DFT results

1. orthorhombic In3AlAs2Sb2 [No. 25]: SCAN (remark: doubtful: it includes the strain energy of another functional's geometry) formation energy -0.26 eV per atom
2. cubic MgZrIrNi [No. 216]: DFT-r2SCAN lattice constant a 6.319 Å, density 9.647 g/cm³, mean distance to the nearest neighbour 2.736 Å
3. RuTi2 [I4/mmm]: DFT-r2SCAN lattice constant a 3.075 Å, lattice constant c 9.626 Å, density 7.180 g/cm³, mean distance to the nearest neighbour 2.642 Å, mean distance from Ti to its 14 nearest neighbours 2.893 Å
4. monoclinic CaSb2S3O [No. 8]: DFT-HSE06 volume 25.4 Å³ per atom
5. Ni3Pb [P63/mmc]: DFT-PBEsol volume 13.2 Å³ per atom
6. monoclinic VMoSi3Ge [No. 8], +3% isotropic strain within the (100) plane: DFT (LDA) volume 13.7 Å³ per atom
7. cubic RuAu3 [No. 221], lattice parameters set to RuPt3 values: DFT-PBEsol density of states within about 0.2 eV of the Fermi level 1.236 states/eV per atom, mean Fermi velocity 2.728 10⁵ m/s, Drude plasma energy (mean over directions) 4.572 eV, resistivity times mean free path, ρλ (mean over directions) 8.806 10⁻¹⁶ Ω m²
8. KAg2InCl6 [R-3]: PET-OMAD-S+D3(BJ) (machine-learned potential) volume 26.1 Å³ per atom
9. monoclinic LaHgHfSb3 [No. 11]: MACE-MPA-0 (machine-learned potential) lowest optical phonon at the zone centre (negative if imaginary) 30.25 cm⁻¹
10. orthorhombic SnMoGe2 [No. 26], lattice parameters set to SnPbGe2 values: AM05 magnetic moment 0.16 μB per atom
11. SbAl3BAs5 [R3m]: DFT-r2SCAN density of states within about 0.2 eV of the Fermi level 0.310 states/eV per atom
12. zinc-blende CdS [F-43m]: DFT-r2SCAN mean lattice thermal conductivity at 300 K 15.80 W/(m K), mean lattice thermal conductivity at 300 K with a single isotope of each element 16.69 W/(m K); vs expt.: CdS (hexagonal, P63mc): thermal conductivity 15.9 W/(m K) (single crystal, 298 K)
13. BeZn3S3Te [P3m1]: QSGW theoretical band gap 2.08 eV
14. monoclinic Na2LiO3 [No. 8]: DFT-r2SCAN density 2.236 g/cm³, mean distance to the nearest neighbour 1.823 Å, lattice constant a 5.971 Å, lattice constant b 10.95 Å, lattice constant c 4.943 Å, β of the conventional cell 111.9 °
15. rhombohedral RbAgF2 [No. 166]: DFT-PBEsol static dielectric constant 4.0
16. tetragonal CuPd5As [No. 123]: DFT-PBEsol bulk modulus 180 GPa
17. Ta4VCN4 [P3m1]: MACE-MPA-0 (machine-learned potential) formation energy -0.87 eV per atom
18. orthorhombic Si7C [No. 25], ε_[100] = -1.6%, uniaxial: GFN1-xTB (tight binding) energy relative to the unstrained cell 2.267 meV/atom, uniaxial stress, positive in tension -2.422 GPa
19. Sr2Mn2OS2F2 [I4/mmm]: HISS electron effective mass 0.60 electron masses
20. tetragonal ZrTiMnPd [No. 99]: DFT-HSE06 density of states within about 0.4 eV of the Fermi level 0.545 states/eV per atom
21. hexagonal nickel monogermanide [No. 194], lattice parameters set to NiSn values: DFT-r2SCAN (remark: without LO-TO splitting) highest zone-center phonon 227 cm⁻¹
22. orthorhombic MgIn2Ru3Ir3Sn3 [No. 44]: DFT-HSE06 formation energy -0.32 eV per atom
23. Sr4Y3Sc5O16 [Pm]: DFT-r2SCAN hole mass (harmonic mean over directions) 2.186 m_e, highest zone-centre vibration of the computed cell 647.0 cm⁻¹, energy of mixing from SrY2O4 and SrSc2O4 in the Pnma structure 19.36 meV/atom
24. tetragonal Au2Sn [No. 140]: SevenNet-0 (machine-learned potential) formation energy -0.12 eV per atom
25. tetragonal Ta3Pd2 [No. 139], -1% isotropic strain within the (001) plane: DFT-PBEsol (remark: without LO-TO splitting) highest zone-center phonon 191 cm⁻¹
26. trigonal Zr6C [No. 162]: DFT-PBEsol elastic constant C33 173.0 GPa, elastic constant C44 42.03 GPa, highest zone-centre vibration of the computed cell 556.7 cm⁻¹, Poisson's ratio (Hill average) 0.305, longitudinal speed of sound in a polycrystal 5.127 km/s, transverse speed of sound in a polycrystal 2.715 km/s
27. tetragonal Mg2AuSn [No. 123]: DFT-PBEsol resistivity times mean free path, ρλ (along c) 10.21 10⁻¹⁶ Ω m²
28. ZrTa2C [Cmmm], +1% biaxial strain in the (001) plane: DFT-PBEsol theoretical band gap 0.00 eV
29. rhombohedral Al5AsSb4 [No. 160]: mBJ electron effective mass 0.18 electron masses
30. orthorhombic CaB2Te4 [No. 66]: SevenNet-0 (machine-learned potential) bulk modulus 39 GPa
31. tetragonal TaPd [No. 129], ε = +1.6% along [100], all other strain components zero: HISS lowest optical phonon at the zone centre (negative if imaginary) 138.8 cm⁻¹
32. cubic V3Zn [No. 223]: AM05 (remark: doubtful: it includes the strain energy of another functional's geometry) formation energy 0.03 eV per atom